DFT results

Cu2ZrCl6 (space group R-3) by HSE06+D3 -> net magnetic moment μ 0.00 Bohr magnetons per atom
Cu3Mn3Ta2O12 (space group Cm) by r²SCAN (remark: the magnetic order is undecided) -> net magnetic moment μ 0.00 Bohr magnetons per atom
Ta3Ni3B2P (space group P-6) by GGA-PBE -> net magnetic moment μ 0.00 Bohr magnetons per atom
LuBi2O4Cl (space group P4/mmm) by HSE06 -> net magnetic moment μ 0.00 Bohr magnetons per atom
LiCu2VO4 (space group Pc) by r²SCAN -> net magnetic moment μ 0.00 Bohr magnetons per atom
Cs2NaCrBr6 (space group P-3m1) by r2SCAN+rVV10 -> net magnetic moment μ 0.00 Bohr magnetons per atom
TmPt3B (space group P4mm) by GGA-PBE (remark: 4f moments left out) -> net magnetic moment μ 0.00 Bohr magnetons per atom
GdRu2AlC (space group Cmcm) by r²SCAN -> net magnetic moment μ 0.00 Bohr magnetons per atom
Ni2Al2Si3 (space group I4/mmm) by r²SCAN -> net magnetic moment μ 0.00 Bohr magnetons per atom
CaIr3B2 (space group P6/mmm) by GGA-PBE -> net magnetic moment μ 0.00 Bohr magnetons per atom
RbNpO3 (space group Pm-3m) by r²SCAN -> net magnetic moment μ 0.00 Bohr magnetons per atom
Ca3LaMn3O9 (space group P1) by r2SCAN+U -> net magnetic moment μ 0.00 Bohr magnetons per atom
PdMoF8 (space group Ima2) by r2SCAN+U -> net magnetic moment μ 0.00 Bohr magnetons per atom
Fe11O16 (space group P2/m) by r2SCAN+U -> net magnetic moment μ 0.52 Bohr magnetons per atom
half-Heusler ScPdBi (space group F-43m) by GGA-PBE -> net magnetic moment μ 0.00 Bohr magnetons per atom
Ca2AlSi2 (space group Cmcm) by r²SCAN -> net magnetic moment μ 0.00 Bohr magnetons per atom